## clean (-111) face of ZrO2 in the monoclinic phase, W atom (bonded to 6 F, and to O of the surface) of intact adsorbed WF6, surface coverage 0.75 nm⁻²
r²SCAN ΔSCF on r²SCAN+rVV10 geometries results
remark: not checked against measurements; at best metastable, as a reacted form is lower; less sure for a transition metal in a compound
W 4f7/2 initial-state shift vs. W bound to 6 F in WF6(g): -0.87 eV

## OH/4H-SiC(0001) (1 OH on every top-layer Si), W atom (in F5W; bonded to 5 F, and to O of the surface) of the adsorbed product of the step O-H* + WF6 → O-WF5* + HF, surface coverage 1.02 nm⁻²
r²SCAN ΔSCF on r²SCAN+rVV10 geometries results
remark: not checked against measurements; an idealized termination; the product may have lower forms; less sure for a transition metal in a compound
W 4f7/2 initial-state shift vs. W bound to 6 F in WF6(g): -1.28 eV